Simulation summary

formula & system & method & bond length from Mo to the ligand's carboxyl O [Å] & shortest bond length from Mo to oxo [Å] & longest bond length from Mo to oxo [Å] & bond length from Mo to hydroxide [Å] \\
\hline
aqueous [MoO3(C2H3O2)(OH)]²⁻ & distorted trigonal bipyramidal, singlet, ligand bound by 1 carboxyl O; ligand, in any protonation state: acetate & B3LYP-D4/C-PCM with no outer waters & 2.482 & 1.741 & 1.746 & 1.955 \\